Within DFT-HSE06, an O vacancy with added N near the interface of amorphous Al2O3 on amorphous InGaZn4O7 (0.1 Å into the amorphous Al2O3 from interface 1) (remark: one site in one model; shallow levels aren't counted; includes a wider rearrangement of the stack) is found to have a stable charge with the Fermi level at the VBM of amorphous InGaZn4O7 of 3 e and a stable charge with the Fermi level at the CBM of amorphous InGaZn4O7 of -1 e.
Within RPBE//rev-vdW-DF2, SiCl adsorbed on Rh(211) (lateral cell area: 1.07 nm²) (remark: the surface itself rearranges; at best metastable in rev-vdW-DF2) is found to have a mean formation energy per adsorbate (10.3 per nm², against SiH4(g), HCl(g) and H2(g)) of -1.79 eV.
Within r2SCAN + one-dimensional multiphonon theory with HSE06 coupling, a sulfur dopant on an oxygen site in baddeleyite (zirconium dioxide) (3-coordinate O site, mean O–Zr bond length 2.09 Å, spin-only moments 0 μB (charge +2) and 1 μB (charge +1)) (remark: it has rearranged away from the named sites; one charge is never the lowest (negative U); the carrier changes its orbital on the way; the host also self-traps holes; depends on where the coupling is taken; such values missed their lab check badly, and real capture can be far faster) is found to have a direct multiphonon capture cross-section at 300 K (hole capture at charge +1) of 9.4e-18 cm².
An In atom (neighbours O at 2.10, 2.15, 2.16, 2.24, 2.25 and 2.61 Å; nearest metal Zn at 3.07 Å; 4.89 Å from the defect) at an O vacancy (charge +1; the missing O was bonded to 1 In and 2 Zn; nearest metals In at 1.4 Å, Zn at 2.5 Å, Zn at 2.8 Å, In at 3.0 Å and Zn at 3.2 Å) in non-crystalline In–Ga–Zn oxide with [In]:[Ga]:[Zn] = 2:1:3 was studied in HSE06 on r2SCAN geometries (remark: a learned potential made the glass; this form is never the stable one in HSE06), where its net s spin on the atom (in its PAW sphere) equals 0.002 electrons, its net p spin on the atom (in its PAW sphere) equals 0.001 electrons and its net d spin on the atom (in its PAW sphere) equals 0.000 electrons.
An O atom (bonded to 1 In, 1 Ga and 1 Zn; to 1 In, 2 Ga and 1 Zn without the defect; 1.43 Å from the defect) at an O vacancy (charge +2; the missing O was bonded to 1 In and 2 Ga; nearest metals Ga at 2.1 Å, In at 2.2 Å, Ga at 2.4 Å, Zn at 3.0 Å and Ga at 3.0 Å) in a-InGaZnO4 (cooling rate 270 K/ps) was studied in LAK on r2SCAN geometries (remark: such values missed their lab check; a learned potential made the glass; includes a lasting rearrangement of the glass), where its quadrupole coupling C_Q of ¹⁷O equals 4.15 MHz.
An O atom (bonded to 2 Si at 1.65 to 1.75 Å with an angle of 142°; 2.5 Å from the defect's centre; 2.1 Å into the Si from the interface) at a regular Si-Si bond with added H (charge -1; 1.6 Å into the Si from the interface) in a stack of SiO2 film on the Si(001) substrate in model 2 was studied in r2SCAN ΔSCF on HSE06 geometries (remark: atoms' shifts narrowly missed their lab check; one small model of the interface), where its core-level O 1s binding-energy shift (relative to the same atom without the defect) equals -1.17 eV.
the gas-phase reaction InCl2(NH2) → InCl(NH2) + Cl was studied in r2SCAN-D4//PBE0-D3(BJ) (remark: not checked against measurements), where its bond dissociation enthalpy at 298 K equals 367.7 kJ/mol.
a short-circuited metal-ferroelectric-metal capacitor of P4mm PbZr0.5Ti0.5O3(001) with SrO-terminated SrRuO3(001) as the metal (17 cation planes thick, ending in (Zr,Ti)O2, ordered alloy, cubic perovskite SrRuO3 strained to fit the film, abrupt single-domain model, planes counted from the interface that the polarization points away from) was studied in r2SCAN+rVV10 (remark: not checked against measurements), where its out-of-plane polar cation-anion offset in cation plane 7 equals 0.28 Å, its out-of-plane polar cation-anion offset in cation plane 8 equals 0.37 Å, its out-of-plane polar cation-anion offset in cation plane 9 equals 0.28 Å, its out-of-plane polar cation-anion offset in cation plane 10 equals 0.37 Å, its out-of-plane polar cation-anion offset in cation plane 11 equals 0.28 Å and its out-of-plane polar cation-anion offset in cation plane 12 equals 0.37 Å.
the gas-phase dissociation GeHEt → GeH + C2H5 was studied in B2GP-PLYP-D3(BJ)//ωB97X-D3(BJ) (remark: not checked against measurements), where its bond dissociation energy at 0 K equals 2.51 eV.
Zn at the coincidence interface of Ru(0001) with Al-terminated α-Al2O3(0001) (area per solute 0.76 nm², supercell with 3:1 surface cells, rotation angle 30°, in-plane strains in Al2O3 of -1.6% and -1.6%) was studied in DFT-r2SCAN (remark: this method missed its lab check; an idealized interface, with no sites tried inside the Al2O3; the cell's two interfaces act on each other across the thin layer), where its Rice-Wang change in the work of separation per solute atom (negative if embrittling) (solute on the Ru fracture surface) equals -0.51 eV and its change in the work of separation per area (solute on the Ru fracture surface) equals -0.11 J/m².
The reaction B-N + HF → B-F + H-N of one molecule with one B-N bond in amorphous sp²-BN (for cleavage of one 1.46 Å bond selected for a low transition-state energy, where the attacked B has 3 N neighbors and the departing N has 3 B neighbors, with angles of 95° and 139° to the bond at that N) was studied in PBE0-D3(BJ) on r2SCAN+rVV10 geometries (remark: barely checked against measurements; the glass is a bond-switching model; probably about 0.2 eV too low, to judge by coupled cluster on molecules; the highest of 2 saddles), where its transition-state energy (relative to the free gas and the empty glass) equals -0.44 eV.
Within HSE06+rVV10 on r2SCAN+rVV10 geometries, one Al atom on free-standing monolayer 1T-PtS2 with two S vacancies, one in each face and as close as they can be (remark: not checked against measurements; the empty opening is metastable; leaving the opening costs more; a lower state that displaces an atom of the sheet isn't counted) is found to have a barrier to pass through the sheet from its deepest site of 1.33 eV.